Calculated properties

Si substituting for Cu at the coincidence interface of Al-terminated θ-CuAl2(001) with TiN(001) (interfacial solute density of one atom per 0.72 nm², 1:4 surface cells in coincidence at 0°, TiN side strained by 0.3% and 0.3%) was studied in r2SCAN meta-GGA (remark: not checked against measurements; an idealized interface, with no sites tried inside the TiN), where its E_seg,FS (substitutional site in bulk CuAl₂, solute on the CuAl₂ fracture surface, negative if favourable) equals 0.03 eV.
Within r2SCAN meta-GGA, an H atom (neighbours In at 1.75 Å (which has 4 O); nearest O at 2.49 and 2.77 Å) at an O vacancy holding one H (charge -1; as H on metal; the missing O was bonded to 3 In; nearest metals Ga at 1.6 Å, In at 2.1 Å, In at 2.1 Å, In at 2.2 Å and In at 3.9 Å) in a-InGaZnO (In:Ga:Zn = 10:1:1) (remark: such values missed their lab check, which had only other elements; a learned potential made the glass; it may ionize in a larger cell; metals trap two of the electrons, and in HSE06 such forms are almost never as stable as charge +1) is found to have a C_Q (e²qQ/h) of ²H of 0.056 MHz and a quadrupole asymmetry parameter η of 0.07.
Within transition-state theory with Eckart tunneling on r2SCAN-D4//ωB97X-D3(BJ), the gas-phase ligand exchange Cu(iPr-amd) + AlCl3 → CuCl + Al(iPr-amd)Cl2 (iPr-amd: N,N'-diisopropylacetamidinate) (remark: not checked against measurements; in ωB97M-V at 300 °C it's limited by collisions, so only an upper bound; overstated, as the saddle lies below the reactants; the pair may be trapped as a complex) is found to have a log₁₀ of the rate coefficient in cm³ molecule⁻¹ s⁻¹ at 100 °C in the high-pressure limit of -9.6, a log₁₀ of the rate coefficient in cm³ molecule⁻¹ s⁻¹ at 200 °C in the high-pressure limit of -9.6, a log₁₀ of the rate coefficient in cm³ molecule⁻¹ s⁻¹ at 300 °C in the high-pressure limit of -9.5 and a log₁₀ of the rate coefficient in cm³ molecule⁻¹ s⁻¹ at 400 °C in the high-pressure limit of -9.5.
Within rev-vdW-DF2, CH₃* on Al/Rh-terminated RhAl(110) (surface cell area 1.01 nm²) is found to have a WF at 9.9 per nm² of 4.31 eV, a mean Bader partial charge summed over each adsorbate, at 9.9 adsorbates per square nanometer of -0.32 e, a WF at 10.9 per nm² of 4.13 eV and a mean Bader partial charge summed over each adsorbate, at 10.9 adsorbates per square nanometer of -0.32 e.
Within rev-vdW-DF2, the reaction Ru(C2H5)Cp(CO)2* → RuCp(CO)2* + C2H5* on Ru(0001) (remark: this method missed its lab check) is found to have an intrinsic activation energy of the surface step, from the adsorbed reactant of 0.44 eV and an apparent activation energy relative to the gas-phase reactant of -2.37 eV.
Within ωB97M-V//ωB97X-D3(BJ), gaseous MoCl2(NEt2) (name: dichloro(diethylamido)molybdenum) (remark: not checked against measurements) is found to have an adiabatic ionization potential with rearrangement of the cation of 7.64 eV.
HMe-amd adsorbed on Ni(111) (HMe-amd: N,N'-dimethylacetamidine) was studied in rev-vdW-DF2 (remark: this method missed its lab check on binding energies), where its Gibbs free energy change on adsorption (harmonic) at 200 °C and 10 Pa equals -0.07 eV, its Gibbs free energy change on adsorption (harmonic) at 300 °C and 10 Pa equals 0.25 eV and its Gibbs free energy change on adsorption (harmonic) at 400 °C and 10 Pa equals 0.56 eV.
Within HSE06//r2SCAN+rVV10, the reaction O(surface) + 2 HF(g) → 2 F(surface) + H2O(g) on fluorinated rutile SnO2(110), with 4.7 terminal F and 4.7 bridging F per nm², after replacing 0.8 O per nm² by 2 F each (1.29 nm² cell) (remark: not checked against measurements; a rebuilt layer, which a real surface needn't reach; sensitive to the slab's thickness) is found to have a mean reaction energy between zero coverage and this coverage of 0.19 eV.
zinc blende ZnO (stress-free) was studied in r2SCAN+rVV10, where its average AIM (Bader) charge of Zn equals 1.28 e and its average AIM (Bader) charge of O equals -1.28 e.
HfCl4 adsorbed on a full inhibitor layer of acetylacetone (enol) (bound by Hacac → C5H7O2* + H*; 2.6 per nm²) on bare C54-TiSi2(001) (1.57 nm² cell, gas at 10 Pa) was studied in transition-state theory on optB88-vdW//r2SCAN+rVV10 (remark: not checked against measurements; the slab has a lower form; with estimated vibrations), where its base-10 logarithm of the equilibrium fractional coverage of the intact adsorbate at 250 °C, without reactions equals -9.0.
Within transition-state theory on HSE06-D3(BJ)//r2SCAN+rVV10, the reaction Ru(EtCp)* + H2 → RuH(EtCp)* + H* (with that H on an atom that held the fragment) on amorphous Si3N4 with 4.3 NH2 and 4.3 NH per nm², carrying the product of N-H* + Ru(EtCp)(dmpd) → N-Ru(EtCp)* + Hdmpd (1.16 nm² cell, gas at 10 Pa) (remark: not checked against measurements; a higher saddle may lie on the way; an unconfirmed saddle; from a constrained structure, not a true saddle; includes a rearrangement of the surface; its edge-sharing tetrahedra may be unusually reactive; one patch of a glass that a learned potential made; the precursor's own reaction is doubtful; the product can fall back, so it assumes a further step that takes 1 s; the reference surface relaxed to a lower form; the slab has a lower form) is found to have a log10(r_net / s⁻¹) per site at 150 °C, competing reactions neglected of -7.9, a log10(r_net / s⁻¹) per site at 250 °C, competing reactions neglected of -8.4, a log10(r_net / s⁻¹) per site at 350 °C, competing reactions neglected of -8.8 and a log10(r_net / s⁻¹) per site at 450 °C, competing reactions neglected of -9.1.
Within PBEsol + non-self-consistent spin-orbit coupling on rescaled r2SCAN geometries, a free-standing 1.16 nm thick (100) film of Ir (space group Fm-3m) (6 atomic layers, with 6.7 N atoms/nm² adsorbed in an ordered layer on the top face, 300 K, current along [001]) (remark: not checked against measurements) is found to have a G_ball/W of 17.6 G₀/nm, a specific ballistic conductance Gb/A of 1.19 ×10¹⁵ S/m², an area-normalized ballistic conductance relative to bulk of 0.609, a σ/σ_bulk (same constant τ) of 0.349 and a ballistic conductance normalised by that of the bare film for the same transport direction of 0.778.